First-principles data

| compound | space group | system | functional | result | measured |
|---|---|---|---|---|---|
| BaPtTe | P-6m2 | - | r2SCAN | a-axis length 4.664 Å; c 4.651 Å; crystal density 8.719 g/cc; mean nearest-neighbor separation 2.981 Å | - |
| MnCo2Sn3 | Cmmm | - | r2SCAN | a-axis length 5.512 Å; lattice parameter b 8.849 Å; c 4.363 Å; crystal density 8.255 g/cc; mean nearest-neighbor separation 2.622 Å; minimum first-shell coordination distance d_min of Sn 2.606 Å | - |
| Sr2FeO2F2 | I4/mmm | - | r2SCAN | a-axis length 4.000 Å; c 12.87 Å; crystal density 4.855 g/cc; mean nearest-neighbor separation 2.273 Å; minimum first-shell coordination distance d_min of F 2.478 Å; longest F–X distance (X = first-shell neighbor) 2.828 Å | - |
| NiAs-type IrSn | P63/mmc | at 1.5 GPa | r2SCAN | a-axis length 3.978 Å; c 5.619 Å; crystal density 13.41 g/cc; mean nearest-neighbor separation 2.692 Å; minimum first-shell coordination distance d_min of Sn 2.692 Å; longest Sn–X distance (X = first-shell neighbor) 2.692 Å | IrSn (NiAs type (B8), P63/mmc) at ambient pressure: a = 3.99, c = 5.57 Å |